Calculations on the second intermediate in the aqueous cleavage of the Ge-O bond of Ge(OH)F2-OSiH3 (a cluster model of SiGe's oxide) by HF with H3O⁺ (3 further explicit waters, etchant at 1 mol/L, its parts already together, associative path; at this point: adduct) with B3LYP-D4/C-PCM yield a Ge(central)–O(leaving) bond length of 1.844 Å. With PBEsol ΔSCF on r2SCAN+rVV10 geometries, we obtain for a Ta atom (in C12H29N3Ta; bonded to 3 N, and to 3 O of the surface) of the adsorbed product of the step O-H* + Ta(NtBu)(NEt2)3 → O-Ta(NtBu)(NEt2)2* + HNEt2 on hydroxylated monoclinic HfO2(001), with 7.6 bridging OH per nm² (coverage 0.95 per nm²) (remark: its lab check passed, but had no case like this; its calibration, in a metal, may not carry over; the product may have lower forms; less sure for a transition metal in a compound) a BE(Ta 4f7/2) relative to E_vac of the surface prior to adsorption (single-line experimental calibration) of 28.86 eV. With HSE06 on r2SCAN geometries, we obtain for a recoiling Te atom in Sb2Te3 (tetradymite structure, bonded to 3 Sb, 140-atom cell at 0 K, at r2SCAN+rVV10's lattice, kicked about 3° off the line of one of its bonds, towards that neighbour, 3° from pointing at a bonded neighbour, 53° from the c axis, on a line that passes 0.2 Å from the Sb atom 3.0 Å ahead, one trajectory after a recoil of 35.7 eV) (remark: not checked against measurements) an excess potential energy ΔE_pot over the pristine lattice at the trajectory's highest-energy snapshot of 18.57 eV. Calculations on Tc replacing Ga in gallium(III) nitride (GaN) (charge +2, spin 1, about C3v symmetry, nucleus: N with 1 Tc at 1.90 Å and 3 Ga at 2.02 to 2.04 Å, 1.9 Å from the atom with the most spin, mean of 3 alike) with r2SCAN on HSE06 geometries (remark: in a test radical the isotropic part was over 25% off the all-electron value) yield an isotropic hyperfine parameter A_iso of ¹⁴N of 1.12 MHz and a nitrogen-14 anisotropic hyperfine parameter (A∥ − a)/2 of -1.35 MHz.